r2SCAN molecular dynamics predicts that a recoiling C atom in cubic silicon carbide (F-43m) ([0.32 -0.48 1] recoil in a 184-atom cell at 0 K, 4-fold Si coordination, launched 26° from the vector to a bonded neighbour, initial line of flight passing 0.8 Å from the Si atom 1.7 Å ahead) has a maximum excursion d_max of the primary knock-on atom (PKA) following a recoil of 11.9 eV of 0.89 Å, a maximum excursion d_max of the primary knock-on atom (PKA) following a recoil of 17.2 eV of 1.40 Å, a maximum excursion d_max of the primary knock-on atom (PKA) following a recoil of 20.6 eV of 1.83 Å, a maximum excursion d_max of the primary knock-on atom (PKA) following a recoil of 24.8 eV of 2.32 Å, a maximum excursion d_max of the primary knock-on atom (PKA) following a recoil of 29.7 eV of 3.23 Å and a maximum excursion d_max of the primary knock-on atom (PKA) following a recoil of 35.7 eV of 4.11 Å.
r2SCAN molecular dynamics predicts that a recoiling Si atom in cubic silicon (Fd-3m) ([1 0.28 0.54] recoil in a 144-atom cell at 0 K, 4-fold Si coordination, launched 26° from the vector to a bonded neighbour, initial line of flight passing 1.0 Å from the Si atom 2.1 Å ahead) has a maximum excursion d_max of the primary knock-on atom (PKA) following a recoil of 18.8 eV of 2.78 Å and a maximum excursion d_max of the primary knock-on atom (PKA) following a recoil of 20.6 eV of 2.86 Å.